Simulation summary

Crystal  Space group  Functional  m_e* [m0]
hexagonal Rn  P63/mmc  vdW-DF3-opt2  0.30
NaCaSbCl6  P312  PBEsol  1.13